FeMn (Pm-3m, cubic) by r2SCAN -> average Fermi velocity 3.287 10⁵ m/s
In3GaAlN5 (R3m, rhombohedral), biaxially strained by +3% in the (10-10) plane, cell otherwise fixed by PET-OMat-S (machine-learned potential) -> minimum optical phonon frequency ω_min at the Γ point (imaginary modes negative) 61.56 1/cm